Calculated properties

Within RPBE, InAl5N6 (P3m1) (strained +3.6% in shear between [0001] and [11-20]) is found to have an average electron effective mass of 0.41 m0.

Pb2SnGeF8 (P4mm) was studied in LDA (remark: doubtful), where its average electron effective mass equals 1.14 m0.

HgZnS2 (P63mc) was studied in TASK, where its average electron effective mass equals 0.16 m0.

cinnabar (mercury sulfide) (P3221) (-1.5% isotropic strain within the (10-10) plane) was studied in PBEsol+D3(BJ) (remark: doubtful: the gap is so narrow that the bands may be inverted), where its average electron effective mass equals 0.33 m0. In the lab, unstrained HgS (β, F-43m) shows an electron mass of 0.028 m_e.

Sc2BiAlO6 (P-6m2) was studied in TPSS, where its average electron effective mass equals 0.66 m0.

InGaAlAs3 (Imm2) was studied in PW91, where its average electron effective mass equals 0.04 m0.

Within LAK, CuBiO2 (Immm) (-0.75% biaxial strain in the (010) plane) is found to have an average electron effective mass of 0.42 m0.

Within PBEsol, BaSrHf2O6 (P4/mmm) (+1% isotropic strain within the (100) plane) is found to have an average electron effective mass of 0.46 m0.